Formula; Space group; Method; Remark; Result
cubic CoSi; P2₁3; DFT (r2SCAN); not checked against measurements; ballistic conductance per cross-sectional area of the bulk crystal for [101̄] transport at 300 K 0.0659 ×10¹⁵ S/m²
hexagonal Os; P6₃/mmc; PBEsol + non-self-consistent spin-orbit coupling on rescaled r2SCAN geometries; not checked against measurements; ballistic conductance per cross-sectional area of the bulk crystal for [101̄0] transport at 300 K 1.09 ×10¹⁵ S/m²
cubic Rh; Fm3̄m; DFT (r2SCAN); not checked against measurements; ballistic conductance per cross-sectional area of the bulk crystal for [111] transport at 300 K 2.21 ×10¹⁵ S/m²
tetragonal TaP; I4₁md; DFT (r2SCAN); not checked against measurements; ballistic conductance per cross-sectional area of the bulk crystal for [010] transport at 300 K 0.0511 ×10¹⁵ S/m²